First-principles data

When OsBr2F2 (Cmmm) is calculated with r2SCAN+rVV10, the density is 6.57 g cm⁻³, the decomposition energy (negative if stable) is -46 meV atom⁻¹ and the cohesive energy of the solid is 3.76 eV/atom.
We ran DFT (r2SCAN) on Mg<sub>2</sub>ZnO<sub>3</sub> (No. 71) and found that its K<sub>0</sub> is 175 GPa.
We ran DFT (r2SCAN) on Zr2Ti3Ge4 (P21/c) and found that its mean atomic volume is 17.1 Å³ per atom.
In the lab, ThGeTe (tetragonal) shows a density of 8.97 g/cm³ (powder, X-ray density). When ThGeTe (No. 139) is calculated with DFT (r2SCAN), the density is 8.72 g cm⁻³, the decomposition energy (negative if stable) is 10 meV atom⁻¹, the cohesive energy of the solid is 5.16 eV/atom and the N(E<sub>F</sub>) is 0.20 per eV per atom.